Simulation summary

- SbAs3 in R-3m: r²SCAN+rVV10 absorption of a small sphere in water (400 to 700 nm) 10 μm²/μm³, absorption of a small sphere in water (700 to 1350 nm) 3.9 μm²/μm³
- ordered Ta2.5Nb0.5Ru2 in C2/m: r²SCAN absorption of a small sphere in water (400 to 700 nm) 8.8 μm²/μm³, absorption of a small sphere in water (700 to 1350 nm) 3.2 μm²/μm³
- B2 LiPd: r²SCAN absorption of a small sphere in water (400 to 700 nm) 23 μm²/μm³, absorption of a small sphere in water (700 to 1350 nm) 7.4 μm²/μm³
- Ti4AuZnN2 in P-6m2: r²SCAN absorption of a small sphere in water (400 to 700 nm) 16 μm²/μm³, absorption of a small sphere in water (700 to 1350 nm) 4.8 μm²/μm³
- La3BiS2 in P-3m1: r²SCAN+rVV10 absorption of a small sphere in water (400 to 700 nm) 18 μm²/μm³, absorption of a small sphere in water (700 to 1350 nm) 16 μm²/μm³
- SrInAs in Pnma: r²SCAN+rVV10 absorption of a small sphere in water (400 to 700 nm) 9.3 μm²/μm³, absorption of a small sphere in water (700 to 1350 nm) 4.0 μm²/μm³
- SrHg2In2 in I4/mmm: r²SCAN absorption of a small sphere in water (400 to 700 nm) 16 μm²/μm³, absorption of a small sphere in water (700 to 1350 nm) 5.1 μm²/μm³
- Sr3Pd2Ga4 in C2/m: r²SCAN absorption of a small sphere in water (400 to 700 nm) 33 μm²/μm³, absorption of a small sphere in water (700 to 1350 nm) 7.1 μm²/μm³
- Y3Rh2Ga9 in Immm: r²SCAN absorption of a small sphere in water (400 to 700 nm) 12 μm²/μm³, absorption of a small sphere in water (700 to 1350 nm) 3.3 μm²/μm³
- HfNbSi in Pnma: r²SCAN absorption of a small sphere in water (400 to 700 nm) 13 μm²/μm³, absorption of a small sphere in water (700 to 1350 nm) 4.6 μm²/μm³
- ordered SnTe0.5Se1.5 in Pmn21: r²SCAN+rVV10 absorption of a small sphere in water (400 to 700 nm) 8.8 μm²/μm³, absorption of a small sphere in water (700 to 1350 nm) 1.7 μm²/μm³
- ScCu9Ga2 in R-3m: r²SCAN absorption of a small sphere in water (400 to 700 nm) 16 μm²/μm³, absorption of a small sphere in water (700 to 1350 nm) 3.3 μm²/μm³